Task: estimate the EAM (force field) result for W<sub>3</sub>Ag [Cmmm].
Answer: mean atomic volume 16.6 Å^3/atom

Task: estimate the rev-vdW-DF2 result for ZrSnSe4 [P2/m].
Answer: density of states within about 0.2 eV of the Fermi energy 0.267 states/eV per atom

Task: estimate the PBE+D3(BJ) result for BiSbTe<sub>3</sub> [Pmc2<sub>1</sub>] (ε<sub>biax</sub> = +0.8% in the (001) plane).
Answer: cell length a 4.309 Å, b 12.22 Å, length of lattice vector c 12.42 Å, density 7.248 g/cm³, avg. NN distance r<sub>NN</sub> 2.960 Å and shortest Sb–X distance (X in the first shell) 2.859 Å

Task: estimate the WC result for C54-titanium disilicide.
Answer: density of states within about 0.2 eV of the Fermi energy 0.355 states/eV per atom

Task: estimate the SevenNet-l3i5 (machine-learned potential) result for YTiAl<sub>2</sub>O<sub>6</sub> [I-42m] (remark: without LO-TO splitting).
Answer: highest Γ-point phonon frequency 787 1/cm

Q: What does SevenNet-l3i5 (machine-learned potential) give for Ru2Cu3Al3 [P-6m2]?
A: The compression modulus is 125 GPa.

Q: What does rigid-ion Morse (force field) give for cubic strontium titanate (uniaxially strained by +1.2% along [110])?
A: The E<sub>strain</sub> is 1.341 meV/atom and the uniaxial stress (tension positive) is 2.946 GPa.

Q: What does PBE+D3(BJ) give for ReSSe [P-3m1] (remark: without LO-TO splitting)?
A: The highest Γ-point phonon frequency is 378 1/cm.